{"formula": "Cd3ZnMgSTe4", "sg": "Cc, no. 9", "xc": "r2SCAN meta-GGA", "mean Mg NN distance [Å]": 2.449, "mean Zn NN distance [Å]": 2.359}